* Bi<sub>2</sub>Se<sub>2</sub>S (space group Pnma), N<sub>Se</sub> center, 4c site (0.22, 0.25, 0.3), most favorable growth conditions for this defect: r²SCAN+rVV10 with HSE06 band edges midgap formation energy 2.91 eV
* diamond cubic elemental silicon (space group Fd-3m), Sb<sub>Si</sub>-N<sub>i</sub> associate: HSE06 pairing energy (Fermi energy at the valence band edge, > 0 is attractive) 0.00 eV, pairing energy (Fermi energy at mid-gap, > 0 is attractive) 0.50 eV, pairing energy (Fermi energy at the conduction band edge, > 0 is attractive) 0.79 eV, pairing energy (neutral pair from neutral constituents, > 0 is attractive) 1.07 eV